Formula  Symmetry  Theory  Shear modulus μ [GPa]  Young's modulus of elasticity [GPa]
TaMo$_{3}$  Immm  r²SCAN  115  301